Computed values

At the r²SCAN level, the (V_O–Al_Hf) defect complex in monoclinic HfO2 (O site in a shell of 3 Hf, mean radius 2.08 Å, charge states 0 and -1 with net moments of 1 μB and 0 μB respectively, the -1 state being metastable) (remark: this method missed its lab check) shows a transition level above valence band (0/-1) of 4.08 eV and a transition level below conduction band (0/-1) of 0.50 eV.
At the r²SCAN level, Ge segregated at the Σ5 (210)[001] symmetric tilt grain boundary in fcc Rh (Γ = 1/0.81 atoms/nm²) (remark: this method missed its lab check) shows a segregation energy from a substitutional site in bulk Rh (negative if bound) (most stable site) of -0.84 eV.
At the GGA-PBEsol level, an atomic Cl adsorbate on the (100)-oriented surface of NTi (Fm-3m, #225) (step-site Cl bonded to 1 step-edge Ti plus 1 step-bottom Ti, non-reconstructed (501) slab, steps ∥ [010], 10.5 Å terraces, 8.4 Å of step per adsorbate) (remark: converged only to about 0.04 eV) shows a change in the work function from the clean surface's of 0.57 eV.
According to harmonic transition-state theory on r²SCAN+rVV10//rev-vdW-DF2, the reaction Ir(CH2CHCHCH2)(Cp)* → Ir(cyclo[CCHCHCHCH])(CH2CHCHCH2)* + H* on Ir(211) (remark: the same calculation in rev-vdW-DF2 missed its lab check on barriers; an adsorbate's ring lies on the surface, and has nearly left its metal) has a log10 of the backward rate constant in s⁻¹ (300 °C, per site at unit coverages) of -7.3.